* Sc4RuCo3 [P4/mmm]: SevenNet-l3i5 (machine-learned potential) mean atomic volume 15.6 Å³ per atom
* HgSb$_{2}$ [No. 164]: WC mean atomic volume 27.0 Å³ per atom